Simulation summary

formula; space group; case; functional; remark; result
Ir3 Mn2 Ni3; P4mm; -; PET-OMat-S (machine-learned potential); -; energy of formation -0.12 eV per atom
Sn2GeSe6; -; sheet, +1.5% biaxial strain in its plane; PBE; without LO-TO splitting; top optical phonon 258 cm⁻¹